| crystal | space group | case | functional | ρλ product along [001] [10⁻¹⁶ Ω m²] |
|---|---|---|---|---|
| α-Hf | - | - | GGA-PBEsol | 11.30 |
| TaMo | P4/nmm, #129 | 2 + 2 superlattice | GGA-PBEsol | 7.835 |
| IrPt | R-3m, #166 | 1 + 1 superlattice | r²SCAN | 3.993 |
| alpha-Ti | P6$_{3}$/mmc, #194 | - | GGA-PBEsol | 9.606 |